Simulation summary

Task: estimate the r²SCAN+rVV10 result for one Cd atom on a suspended graphene membrane with two adjacent carbon atoms missing (where the adatom comes to rest).
Answer: Bader charge of Cd 0.15 e, Hirshfeld moment of Cd 0.00 μB, net spin moment 0 μB and shortest Cd-C distance 3.17 Å